crystal & system & method & remark & activation barrier (from the adsorbed state) [eV] & transition-state energy (relative to the separated reactants) [eV] & overall barrier (largest rise from any state to a later one, desorption included) [eV] \\
\hline
α-cristobalite SiO2(101) at a hydroxyl coverage of 4.9 nm⁻² (one OH per silanol Si) & reaction Zr-O-H* + InMe3 → Zr-O-InMe2* + CH4 (next cycle's ligand exchange; following O-H* + ZrCl4 → O-ZrCl3* + HCl and then O-ZrCl3* + H2O → O-ZrCl2(OH)* + HCl and then O-ZrCl2(OH)* + H2O → O-ZrCl(OH)2* + HCl and then O-ZrCl(OH)2* + H2O → O-Zr(OH)3* + HCl; the grafted Zr is bonded to one O and one OH of the surface), lateral cell size 1.63 nm² & RPBE//r2SCAN+rVV10 & r2SCAN+rVV10 missed its lab check on barriers & 0.64 & 0.80 & 0.80 \\